[r2SCAN+rVV10] Pb25Mg7Se8S24 (space group #160): lowest zone-center optical phonon frequency = 31 cm-1, maximum zone-center phonon frequency with LO-TO splitting = 267 cm-1, average frequency ω_avg of the polar lattice vibrations = 81 cm-1
[r2SCAN+rVV10] K2Nd3Te2Se2S (space group #160): lowest zone-center optical phonon frequency = 32 cm-1, frequency of the highest optical mode at q = 0 neglecting LO–TO splitting = 241 cm-1
[r2SCAN+U] MoO(OH) (space group R3m): lowest zone-center optical phonon frequency = 422 cm-1
[r2SCAN+U] LaGdCuTiO6 (space group #11): lowest zone-center optical phonon frequency = 78 cm-1
[r2SCAN+rVV10] SrAgP (space group P63/mmc): lowest zone-center optical phonon frequency = 80 cm-1, maximum zone-center phonon frequency with LO-TO splitting = 282 cm-1, average frequency ω_avg of the polar lattice vibrations = 136 cm-1
[r2SCAN+U] triclinic bismuth nickelate: lowest zone-center optical phonon frequency = 73 cm-1
[r2SCAN] MnTi2O6 (space group #58): lowest zone-center optical phonon frequency = 87 cm-1
[lattice dynamics at Γ (perturbation theory in HSE06, with r2SCAN's k-mesh correction)] lanthanum metaborate (space group #146): lowest zone-center optical phonon frequency = 148 cm-1, frequency of the highest optical mode at q = 0 neglecting LO–TO splitting = 1080 cm-1
[r2SCAN+rVV10] WMoS4 (space group P-6m2): lowest zone-center optical phonon frequency = 28 cm-1, maximum zone-center phonon frequency with LO-TO splitting = 473 cm-1, largest eigenvalue of the static dielectric tensor = 14.1
[r2SCAN+U] Mn3TiO8 (space group #6): lowest zone-center optical phonon frequency = 54 cm-1